ordered Mg0.75Zn0.25O (R-3m, no. 166), neutral missing Mg atom (site 1 of 2), 32-atom cell
functional: GGA-PBEsol
remark: doubtful
net spin moment of the cell: 2.002 μB

Ga2AlAs3 (Cm), neutral As vacancy (next to 1 Al and 3 Ga), 30-atom cell
functional: GGA-PBEsol
remark: doubtful
net spin moment of the cell: 0.089 μB
largest spin moment on one atom: 0.011 μB

ordered Sn0.2Si0.8C (R3m, no. 160), B substitutional on C (site 1 of 5), 6.67% B
functional: PBE+D3(BJ)
remark: doubtful
net spin moment of the cell: 0.117 μB
largest spin moment on one atom: 0.040 μB

alumina (R-3, no. 148), Sn substitutional on Al (site 1 of 3), 1 in 16
functional: LDA
net spin moment of the cell: 0.925 μB
largest spin moment on one atom: 0.326 μB

sulvanite Cu3NbS4 (P-43m), Cl substituting for S, 12.5% Cl
functional: GGA-PBE
remark: doubtful: the moment doesn't fit the electron count, so bands are partly filled on this k-mesh
net spin moment of the cell: 0.769 μB
largest spin moment on one atom: 0.407 μB

GeN8Si4Sn (Pm, no. 6), neutral missing N atom (site 7 of 8), 28-atom cell
functional: GGA-PBE
remark: doubtful: the moment doesn't fit the electron count, so bands are partly filled on this k-mesh
net spin moment of the cell: 0.621 μB
largest spin moment on one atom: 0.120 μB

Mo3S4Se4W (P3m1, no. 156), neutral missing Mo atom (next to 6 Se), 36-atom cell
functional: PBE+D3(BJ)
remark: doubtful
net spin moment of the cell: 0.140 μB
largest spin moment on one atom: 0.016 μB

AsRuSb (Pmn21, no. 31), Mn substitutional on Ru, under -1% of biaxial strain in the (010) plane (on the ordered crystal's own axes), 25% Mn
functional: GGA-PBE
remark: doubtful: the moment doesn't fit the electron count, so bands are partly filled on this k-mesh
net spin moment of the cell: 1.603 μB
largest spin moment on one atom: 1.942 μB

BiSbSeTe2 (Cm, no. 8), Br substitutional on Te (site 1 of 4), 1 in 12
functional: PBE+D3(BJ)
remark: doubtful
net spin moment of the cell: 0.264 μB
largest spin moment on one atom: 0.021 μB

ordered Si2.5Ge0.5N4 (Pm, no. 6), C substitutional on N (site 8 of 8), 6.25% C
functional: SCAN
net spin moment of the cell: 1 μB
largest spin moment on one atom: 0.391 μB

ordered In0.5Ga0.5N (P-4m2, no. 115), neutral missing Ga atom, 32-atom cell
functional: GGA-PBEsol
net spin moment of the cell: 2.983 μB
largest spin moment on one atom: 0.393 μB

AlGe2SbTe5 (P3m1, no. 156), neutral Te-on-Al antisite defect, 36-atom cell
functional: vdW-DF-cx
remark: doubtful
net spin moment of the cell: 0.297 μB
largest spin moment on one atom: 0.052 μB

ordered CoGe0.5Si0.5 (P21, no. 4), neutral missing Ge atom (next to 7 Co, 3 Ge and 3 Si), 32-atom cell
functional: GGA-PBEsol
remark: doubtful: the moment doesn't fit the electron count, so bands are partly filled on this k-mesh
net spin moment of the cell: 3.349 μB
largest spin moment on one atom: 0.548 μB

ordered Ge1.5Si1.5N4 (R3, no. 146), neutral missing Si atom, 28-atom cell
functional: GGA-PBEsol
net spin moment of the cell: 4 μB

AsNa6PS8 (P-4, no. 81), neutral As-on-S antisite defect (next to 1 P), 32-atom cell
functional: LDA
net spin moment of the cell: 1 μB
largest spin moment on one atom: 0.255 μB

alpha-silicon nitride (P31c, no. 159), S substitutional on N (site 4 of 4), 1 in 16
functional: MS2
net spin moment of the cell: 0.908 μB
largest spin moment on one atom: 0.063 μB

InAlN2 (Cm), C substituting for N (site 6 of 6), 1 in 18
functional: r²SCAN
net spin moment of the cell: 0.998 μB
largest spin moment on one atom: 0.290 μB

rubidium trifluoromethoxide (P21/c, no. 14), N substitutional on O, 1 in 4
functional: r²SCAN+rVV10
net spin moment of the cell: 1 μB
largest spin moment on one atom: 0.369 μB

ilmenite-type lithium metaarsenate (R-3, no. 148), Sn substitutional on As, 12.5% Sn
functional: GGA-PBE
net spin moment of the cell: 0.999 μB
largest spin moment on one atom: 0.080 μB

ordered Sn0.5Si0.5O2 (Cmmm, no. 65), N substitutional on O (3-fold site), 1 in 16
functional: GGA-PBEsol
net spin moment of the cell: 1 μB
largest spin moment on one atom: 0.502 μB

zinc silicon nitride (P3m1, no. 156), In substitutional on Zn, 1 in 9
functional: revTPSS
remark: doubtful
net spin moment of the cell: 0.336 μB
largest spin moment on one atom: 0.012 μB

ordered Hf0.5Zr0.5Br4 (P2, no. 3), neutral Br self-interstitial, 30-atom cell
functional: vdW-DF2
net spin moment of the cell: 1 μB
largest spin moment on one atom: 0.427 μB

ordered Cd0.25Zn0.75O (P3m1, no. 156), P substitutional on O (site 3 of 8), 1 in 24
functional: PBE+D3
net spin moment of the cell: 1.055 μB
largest spin moment on one atom: 0.500 μB

Sc2InAlO6 (R3), neutral In vacancy, 40-atom cell
functional: GGA-PBEsol
net spin moment of the cell: 3 μB
largest spin moment on one atom: 0.454 μB

Mg3MnO4 (C2/m, no. 12), Al substitutional on Mn, 1 in 6
functional: HSE
remark: doubtful: the moment doesn't fit the electron count, so bands are partly filled on this k-mesh
net spin moment of the cell: 5 μB
largest spin moment on one atom: 4.211 μB

HfO8Si2Zr (I-4, no. 82), P substitutional on O (site 1 of 2), 1 in 16
functional: GGA-PBEsol
net spin moment of the cell: 1 μB
largest spin moment on one atom: 0.291 μB

In2Ge2O7 (Fd-3m), neutral Ge vacancy, 44-atom cell
functional: GGA-PBE
net spin moment of the cell: 4 μB
largest spin moment on one atom: 0.422 μB

O3-NaO2Sc (R-3m, no. 166), neutral missing Sc atom, 28-atom cell
functional: GGA-PBE
net spin moment of the cell: 3 μB
largest spin moment on one atom: 0.359 μB

Mg2TiO4 (P4122), F substituting for O (next to 3 Mg and 1 Ti), 1 in 16
functional: LDA
net spin moment of the cell: 0.999 μB
largest spin moment on one atom: 0.369 μB

TaNbO5 (P2/m), neutral O vacancy (site 2 of 6), 28-atom cell
functional: GGA-PBEsol
remark: doubtful: the moment doesn't fit the electron count, so bands are partly filled on this k-mesh
net spin moment of the cell: 1.425 μB
largest spin moment on one atom: 0.384 μB

InGa3S4 (P3m1), Zn substituting for In, 1 in 4
functional: rev-vdW-DF2
remark: doubtful
net spin moment of the cell: 0.101 μB
largest spin moment on one atom: 0.009 μB

vacancy-ordered double perovskite rubidium hexaiodoplatinate, neutral I self-interstitial, 36-atom cell
functional: HSE
net spin moment of the cell: 1.001 μB
largest spin moment on one atom: 0.694 μB